crystal  space group  system  method  remark  result
ScNiZn₂  Fm3̄m, no. 225  fixed TiNiZn₂ cell  r²SCAN  -  N(E) within ~0.2 eV of EF 0.386 states/eV per atom; mean Fermi velocity ⟨vF⟩ 5.713 10⁵ m/s; largest local magnetic moment (spin contribution) 0.000 Bohr magnetons
BaCaF4  R-3m  -  SevenNet-0 (machine-learned potential)  -  c44 33.02 GPa
K₂NiO₂  I4/mmm, no. 139  -  WC  -  largest local magnetic moment (spin contribution) 1.257 Bohr magnetons
Y₂SeTe₂  P6̄m2, no. 187  -  PBEsol  doubtful: it includes the strain energy of another functional's geometry  ΔEf -1.3 eV/atom
Cd₂ZnSSe₂  I4̄m2, no. 119  -  LDA  -  direction-averaged hole mass mh (harmonic mean) 0.147 m0
GaIn4P4As  R3m  -  SCAN  -  conduction-band effective mass 0.06 m0
Zn2SnGeO6  R3  +2.25% biaxial strain in the (0001) plane  PBE  -  cell volume per atom 11 Å3/atom
Pb2SeTe  R-3m  -  PBE  -  lattice parameter along the a axis 4.510 angstrom; lattice parameter c 22.10 angstrom; D_calc 7.947 g/cm^3; average distance from each atom to its closest neighbor 3.157 angstrom; minimum first-shell distance around Se 3.123 angstrom; maximum first-shell bond length around selenium 3.123 angstrom
Mo₂ZrN₃  P3̄m1, no. 164  +2% equibiaxial strain in (0001)  PBE  -  lattice parameter along the a axis 3.058 angstrom; lattice parameter c 16.35 angstrom; D_calc 8.154 g/cm^3; average distance from each atom to its closest neighbor 2.195 angstrom; minimum first-shell distance around N 2.149 angstrom; maximum first-shell bond length around nitrogen 2.341 angstrom
niccolite (NiAs)  -  external pressure of 10 GPa  PBEsol  without LO-TO splitting  maximum zone-center phonon frequency (no LO-TO splitting) 333 1/cm
Y6ZnGaC2  Fm-3m  -  LDA  -  N(E) within ~0.2 eV of EF 1.169 states/eV per atom
Co₆GeSi₅  Pmm2, no. 25  uniaxial strain ε = -0.75% along [001]  CHGNet 0.3.0 (machine-learned potential)  doubtful: it relaxed to a cell whose proportions differ from the given one's by over 8%  cell volume per atom 12 Å3/atom
KH₂PO₃Te  Cm, no. 8  -  LDA  -  ΔEf -1.6 eV/atom
ordered ZnS₀.₅Se₀.₅  P3m1, no. 156  -  LDA  -  cell volume per atom 21 Å3/atom
MgSnZn₂O₄  P3m1, no. 156  -  PBEsol  -  D_calc 5.289 g/cm^3; average distance from each atom to its closest neighbor 2.010 angstrom; lattice parameter along the a axis 3.277 angstrom; lattice parameter c 11.40 angstrom; average of the 4 shortest interatomic distances from the Sn site 2.317 angstrom
CuAu-ordered Ga2PAs  P-4m2  -  PBEsol  -  direction-averaged hole mass mh (harmonic mean) 0.143 m0